Simulation summary

[DFT (r2SCAN)] Mg2CaTe3 (P6_3/mmc, no. 194): magnetic moment = 0.00 Bohr magnetons per atom
[DFT (r2SCAN)] Ga2Tl2Se3S (C2/c, no. 15): magnetic moment = 0.00 Bohr magnetons per atom
[DFT (r2SCAN)] TaInN2 (P4/nmm, no. 129): magnetic moment = 0.00 Bohr magnetons per atom
[DFT (r2SCAN)] HgHf2 (P6_3/mmc, no. 194): magnetic moment = 0.00 Bohr magnetons per atom
[DFT (r2SCAN)] Zr16Mn3CoCa12O48 (P1, no. 1) (remark: the magnetic order is undecided): magnetic moment = 0.10 Bohr magnetons per atom
[DFT (r2SCAN)] Ga3AgMg6 (P2_1/m, no. 11): magnetic moment = 0.00 Bohr magnetons per atom
[rev-vdW-DF2] Ga4ZnCo2Ge (P4_2/m, no. 84): magnetic moment = 0.00 Bohr magnetons per atom
[DFT (r2SCAN)] Mo2OsSr2TlO12 (C2/c, no. 15) (remark: the magnetic order is undecided): magnetic moment = 0.06 Bohr magnetons per atom